At the r²SCAN level, cubic spinel Ge3N4 (temperature: 300 K) shows a cubic-to-harmonic force ratio in percent at classical thermal displacements of 11, a 4ph percentage of the scattering rate of heat-carrying modes of 2 and a percentage of lattice thermal conductivity from wave-like tunnelling of 2. According to r²SCAN, tetragonal LaBiO2Te (I4mm) (temperature: 300 K) has a cubic-to-harmonic force ratio in percent at classical thermal displacements of 18, a 4ph percentage of the scattering rate of heat-carrying modes of 18 and a percentage of lattice thermal conductivity from wave-like tunnelling of 11. According to r²SCAN, orthorhombic Cu2ZnO3 (Pmmn) (temperature: 300 K) has a cubic-to-harmonic force ratio in percent at classical thermal displacements of 21, a 4ph percentage of the scattering rate of heat-carrying modes of 18 and a percentage of lattice thermal conductivity from wave-like tunnelling of 3. At the r2SCAN+rVV10 level, monoclinic Pt2SnS6 (C2/m) (temperature: 600 K) shows a cubic-to-harmonic force ratio in percent at classical thermal displacements of 20, a 4ph percentage of the scattering rate of heat-carrying modes of 10 and a percentage of lattice thermal conductivity from wave-like tunnelling of 1.